Computed values

Formula, experiment, Method, Remark, Result
orthorhombic Ba2ZnSb2 (110) covered by tetragonal Ba2ZnN2 (110), -, r2SCAN+rVV10 with HSE06 band edges, -, valence band step from Ba2ZnSb2 to Ba2ZnN2 -1.13 eV; conduction band step from Ba2ZnSb2 to Ba2ZnN2 -0.56 eV
tetragonal ZrSiO4 (100) covered by TiO2 (110) (P42/mnm), -, r2SCAN+rVV10 with HSE06 band edges, -, valence band step from ZrSiO4 to TiO2 1.35 eV; conduction band step from ZrSiO4 to TiO2 -1.76 eV
cubic PbTiO3 (100) covered by cubic Si (100), -, r2SCAN+rVV10 with HSE06 band edges, -, valence band step from PbTiO3 to Si 1.90 eV; conduction band step from PbTiO3 to Si 0.31 eV
R-3m KErS2(10-14) on P63/m Ca5P3O12F(10-11), -, r2SCAN+rVV10 with HSE06 band edges, 4f levels left out, valence band step from Ca5P3O12F to KErS2 2.94 eV; conduction band step from Ca5P3O12F to KErS2 -1.41 eV
hexagonal CuScO2 (11-20) covered by monoclinic Ba2ZnO3 (001), -, r2SCAN+rVV10 with HSE06 band edges, -, valence band step from CuScO2 to Ba2ZnO3 -1.24 eV; conduction band step from CuScO2 to Ba2ZnO3 -0.42 eV
tetragonal ZnCN2 (110) covered by hexagonal CuScO2 (11-22), -, r2SCAN+rVV10 with HSE06 band edges, -, valence band step from ZnCN2 to CuScO2 1.19 eV; conduction band step from ZnCN2 to CuScO2 -0.07 eV
SiO2 (101) (P41212) covered by monoclinic Ta2O5 (100), "the interface of SiO2 with Ta2O5: conduction band offset = 3.1 eV (in size, film)", r2SCAN+rVV10 with HSE06 band edges, -, valence band step from SiO2 to Ta2O5 0.33 eV; conduction band step from SiO2 to Ta2O5 -2.54 eV
cubic AlP (110) covered by trigonal Nd2O2Se (01-11), -, r2SCAN+rVV10 with HSE06 band edges, 4f levels left out, valence band step from AlP to Nd2O2Se -0.37 eV; conduction band step from AlP to Nd2O2Se 0.35 eV
cubic CdS (110) covered by tetragonal CdSnP2 (110), -, r2SCAN+rVV10, not checked against measurements, valence band step from CdS to CdSnP2 0.92 eV; conduction band step from CdS to CdSnP2 0.24 eV
tetragonal AlInAs2 (001) [zincblende (100)] covered by tetragonal SrTiN2 (001), -, r2SCAN+rVV10 with HSE06 band edges, -, valence band step from AlInAs2 to SrTiN2 0.67 eV; conduction band step from AlInAs2 to SrTiN2 1.19 eV
cubic LaAlO3 (110) covered by cubic AlSb (110), -, r2SCAN+rVV10 with HSE06 band edges, -, valence band step from LaAlO3 to AlSb 3.22 eV; conduction band step from LaAlO3 to AlSb -0.10 eV
orthorhombic BaZnF4 (010) covered by monoclinic La2SiO5 (010), -, r2SCAN+rVV10 with HSE06 band edges, -, valence band step from BaZnF4 to La2SiO5 2.02 eV; conduction band step from BaZnF4 to La2SiO5 1.10 eV